[r2SCAN+rVV10] C16H20N2O2 (P1): electrons per atom (filled shells, C 2p) = 2.8, band centre from the valence band top (filled shells, C 2p) = -4.68 eV, electrons per atom (filled shells, H 1s) = 0.7, band centre from the valence band top (filled shells, H 1s) = -4.96 eV, electrons per atom (filled shells, O 2p) = 4.7, band centre from the valence band top (filled shells, O 2p) = -2.53 eV
[r2SCAN+rVV10] CaHfSb2 (R-3m): electrons per atom (filled shells, Hf 5d) = 2.8, electrons per atom (filled shells, Sb 5s) = 1.6, band centre from the Fermi level (filled shells, Sb 5s) = -9.38 eV, electrons per atom (filled shells, Sb 5p) = 4.2, band centre from the Fermi level (filled shells, Sb 5p) = -2.52 eV
[r²SCAN] C2N3OTi6 (C2/m): electrons per atom (filled shells, N 2p) = 4.2, band centre from the Fermi level (filled shells, N 2p) = -5.34 eV
[r2SCAN+U] Bi2NiZrO6 (P21/c): electrons per atom (filled shells, Zr 4d) = 1.8, band centre from the valence band top (filled shells, Zr 4d) = -3.71 eV, electrons per atom (filled shells, O 2p) = 5.0, band centre from the valence band top (filled shells, O 2p) = -2.75 eV
[r2SCAN+rVV10] C13H10Br2FNO (P-1): electrons per atom (filled shells, N 2p) = 3.5, band centre from the valence band top (filled shells, N 2p) = -7.21 eV, electrons per atom (filled shells, Br 4p) = 5.3, band centre from the valence band top (filled shells, Br 4p) = -0.98 eV, electrons per atom (filled shells, F 2p) = 5.3, band centre from the valence band top (filled shells, F 2p) = -5.91 eV
[r²SCAN] Cu8In3Mg (R3m): electrons per atom (filled shells, Cu 3d) = 9.8, band centre from the Fermi level (filled shells, Cu 3d) = -3.01 eV, electrons per atom (filled shells, In 5s) = 1.3, band centre from the Fermi level (filled shells, In 5s) = -5.83 eV, electrons per atom (filled shells, In 5p) = 2.6, band centre from the Fermi level (filled shells, In 5p) = -3.69 eV
[r²SCAN] Al5HfPd4 (P4/mmm): electrons per atom (filled shells, Hf 5d) = 3.2, band centre from the Fermi level (filled shells, Hf 5d) = -1.90 eV, electrons per atom (filled shells, Pd 4d) = 9.4, band centre from the Fermi level (filled shells, Pd 4d) = -4.11 eV, electrons per atom (filled shells, Al 3p) = 2.2, band centre from the Fermi level (filled shells, Al 3p) = -4.02 eV
[r²SCAN] La2Pd3PtZn4 (P-4m2): electrons per atom (filled shells, La 5d) = 2.2, band centre from the Fermi level (filled shells, La 5d) = -2.59 eV, electrons per atom (filled shells, La 4f) = 0.2, band centre from the Fermi level (filled shells, La 4f) = -2.06 eV, electrons per atom (filled shells, Pd 4d) = 9.5, band centre from the Fermi level (filled shells, Pd 4d) = -3.29 eV
[r²SCAN] Au3Cu3Pd2 (Immm): electrons per atom (filled shells, Pd 4d) = 9.4, band centre from the Fermi level (filled shells, Pd 4d) = -2.49 eV, electrons per atom (filled shells, Cu 3d) = 9.8, band centre from the Fermi level (filled shells, Cu 3d) = -2.35 eV, electrons per atom (filled shells, Au 5d) = 9.7, band centre from the Fermi level (filled shells, Au 5d) = -4.65 eV
[r²SCAN] Rb2CrO4 (Pnma): electrons per atom (filled shells, Rb 4p) = 6.0, band centre from the valence band top (filled shells, Rb 4p) = -8.36 eV, electrons per atom (filled shells, Cr 3d) = 3.9, band centre from the valence band top (filled shells, Cr 3d) = -3.18 eV, electrons per atom (filled shells, O 2p) = 4.8, band centre from the valence band top (filled shells, O 2p) = -1.58 eV
[r2SCAN+rVV10] C14H10F6N2 (P-1): electrons per atom (filled shells, C 2p) = 2.5, band centre from the valence band top (filled shells, C 2p) = -5.47 eV, electrons per atom (filled shells, H 1s) = 0.6, band centre from the valence band top (filled shells, H 1s) = -5.31 eV, electrons per atom (filled shells, N 2p) = 3.4, band centre from the valence band top (filled shells, N 2p) = -4.04 eV
[r2SCAN+rVV10] CaNSbSr2 (P4/mmm): electrons per atom (filled shells, Sb 5s) = 1.8, band centre from the valence band top (filled shells, Sb 5s) = -8.72 eV, electrons per atom (filled shells, Sb 5p) = 4.9, band centre from the valence band top (filled shells, Sb 5p) = -1.89 eV, electrons per atom (filled shells, N 2p) = 4.9, band centre from the valence band top (filled shells, N 2p) = -1.37 eV
[r2SCAN+U] K2Mn3O7 (P-1): electrons per atom (filled shells, K 3p) = 5.9, band centre from the valence band top (filled shells, K 3p) = -12.28 eV, electrons per atom (filled shells, Mn 3d) = 4.8, band centre from the valence band top (filled shells, Mn 3d) = -4.03 eV, electrons per atom (filled shells, O 2p) = 4.9, band centre from the valence band top (filled shells, O 2p) = -2.93 eV
[r²SCAN] AgS (P63/mmc): electrons per atom (filled shells, Ag 4d) = 9.8, band centre from the Fermi level (filled shells, Ag 4d) = -3.77 eV, electrons per atom (filled shells, S 3p) = 4.6, band centre from the Fermi level (filled shells, S 3p) = -3.74 eV
[r²SCAN] Hf2MnPd (Fm-3m): electrons per atom (filled shells, Hf 5d) = 3.0, band centre from the Fermi level (filled shells, Hf 5d) = -2.49 eV, electrons per atom (filled shells, Mn 3d) = 6.0, band centre from the Fermi level (filled shells, Mn 3d) = -1.25 eV, electrons per atom (filled shells, Pd 4d) = 9.1, band centre from the Fermi level (filled shells, Pd 4d) = -4.42 eV
[r²SCAN] Al2Au8V (Cm): electrons per atom (filled shells, V 3d) = 3.8, band centre from the Fermi level (filled shells, V 3d) = -1.43 eV, electrons per atom (filled shells, Au 5d) = 9.7, band centre from the Fermi level (filled shells, Au 5d) = -4.94 eV, electrons per atom (filled shells, Al 3p) = 2.5, band centre from the Fermi level (filled shells, Al 3p) = -4.44 eV
[r²SCAN] CuNi3 (Cmmm): electrons per atom (filled shells, Ni 3d) = 8.8, band centre from the Fermi level (filled shells, Ni 3d) = -2.10 eV, electrons per atom (filled shells, Cu 3d) = 9.8, band centre from the Fermi level (filled shells, Cu 3d) = -3.05 eV
[r2SCAN+rVV10] Ba8Pd2Cu (C2/m): electrons per atom (filled shells, Ba 5p) = 6.0, band centre from the Fermi level (filled shells, Ba 5p) = -14.45 eV, electrons per atom (filled shells, Pd 4d) = 9.7, band centre from the Fermi level (filled shells, Pd 4d) = -2.78 eV, electrons per atom (filled shells, Cu 3d) = 9.9, band centre from the Fermi level (filled shells, Cu 3d) = -3.17 eV
[r²SCAN] actinium oxyfluoride (AcOF) (R-3m): electrons per atom (filled shells, Ac 6d) = 1.0, band centre from the valence band top (filled shells, Ac 6d) = -2.27 eV, electrons per atom (filled shells, Ac 5f) = 0.4, band centre from the valence band top (filled shells, Ac 5f) = -1.82 eV, electrons per atom (filled shells, O 2p) = 4.7, band centre from the valence band top (filled shells, O 2p) = -1.03 eV
[r²SCAN] La6RuSn2 (P-62m): electrons per atom (filled shells, Sn 5s) = 1.3, band centre from the Fermi level (filled shells, Sn 5s) = -7.14 eV, electrons per atom (filled shells, Sn 5p) = 2.9, band centre from the Fermi level (filled shells, Sn 5p) = -1.80 eV
[r²SCAN] LaHfPt2Al (I-4m2): electrons per atom (filled shells, Pt 5d) = 8.9, band centre from the Fermi level (filled shells, Pt 5d) = -3.97 eV, electrons per atom (filled shells, Al 3p) = 2.3, band centre from the Fermi level (filled shells, Al 3p) = -3.07 eV
[r2SCAN+rVV10] Cs3S6ThY2 (C2/m): electrons per atom (filled shells, S 3p) = 4.9, band centre from the Fermi level (filled shells, S 3p) = -4.32 eV
[r²SCAN] AgScZn4 (F-43m): electrons per atom (filled shells, Sc 3d) = 2.2, band centre from the Fermi level (filled shells, Sc 3d) = -2.08 eV, electrons per atom (filled shells, Ag 4d) = 9.8, band centre from the Fermi level (filled shells, Ag 4d) = -5.29 eV, electrons per atom (filled shells, Zn 3d) = 10, band centre from the Fermi level (filled shells, Zn 3d) = -7.95 eV
[r²SCAN] BLa2Ru2Si2 (C2/m): electrons per atom (filled shells, La 5d) = 2.1, band centre from the Fermi level (filled shells, La 5d) = -2.46 eV, electrons per atom (filled shells, La 4f) = 0.2, band centre from the Fermi level (filled shells, La 4f) = -1.97 eV, electrons per atom (filled shells, Ru 4d) = 7.4, band centre from the Fermi level (filled shells, Ru 4d) = -2.83 eV